Computed values

r2SCAN with spin–orbit coupling predicts that Na4YSc3Se8 (R-3m) has a spin-orbit-induced spin splitting in the valence band of 0.00 meV, a k-linear spin-splitting coefficient of the valence band of 0.00 eV Å, a conduction band spin-splitting energy of 0.00 meV and a spin-splitting parameter α of the conduction band of 0.00 eV Å.
r2SCAN meta-GGA gives BaGa2O4 (Cc) a volume per atom of 16.3 Å³/atom.